compound	space group	system	method	volume [Å³ per atom]
cubic perovskite cesium cadmium fluoride	-	ε_biax = -2.4% in the (001) plane	r2SCAN	17.5
CuBS2	I-42d	-	MACE-MPA-0 (machine-learned potential)	14.3
Y2ScAlN4	R3m	-	PET-OMat-S+D3(BJ) (machine-learned potential)	12.0
NaAgCl2	P4/mmm	+1.6% biaxial strain in the (110) plane	PBE	23.2
Ga4N3P	Imm2	-	PBE+D3(BJ)	13.6
HfVWC2	R3m	-	PBEsol	11.8
Ti2N2O	Cmc2_1	-	PBEsol	16.3
Ga3Al2Sb5	R3m	ε_biax = +1.5% in the (0001) plane	PET-MAD-S 1.6 (machine-learned potential)	29.8
GePbCSn	Pmm2	-	r2SCAN	23.5
Mo4SeTe7	P3m1	ε_biax = +1% in the (0001) plane	rev-vdW-DF2	25.1
GaAl2N3	P3m1	under uniaxial strain of +3% in the [0001] direction	PBE	11.4
AgWO3	Pm-3m	-	PBEsol	11.7